{"compound": "V_O–S complex near the a-HfO2/a-In2O3 interface", "system": "5.4 Å into the amorphous HfO2 from interface 1", "method": "TASK", "remark": "one site in one model; one charge is only metastable; the defect moves or rebonds away from this site; a nearby site is lower; a lower state of another sort isn't counted; includes a wider rearrangement of the stack; an unsure charge correction; its depth differs with its charge; the same calculation in HSE06 missed its lab check", "(+6/+5) charge transition level above the a-In2O3 VBM [eV]": 3.25}